{"compound": "gaseous OMCTS", "system": "name: octamethylcyclotetrasiloxane", "method": "PBE0-D3(BJ)//ωB97X-D3(BJ)", "vertical ionization energy [eV]": 9.16, "adiabatic ionization energy [eV]": 8.79}